r²SCAN+U+rVV10 gives Ba4CrO5 (barium chromium oxide) (Cmcm) a magnetization M of 0.00 μ_B/atom. DFT-PBE gives NiS3 (nickel sulfide) (P4/nmm) a magnetization M of 0.00 μ_B/atom.